{"compound": "diamond cubic Si", "system": "complex formed by substitutional N and substitutional Ge, defect charge -1, point group C3v", "method": "RPBE at r2SCAN's lattice", "mean N–Si distance over 3 neighbors of the defect N atom in a 64-site cell with one k-point [Å]": 1.850}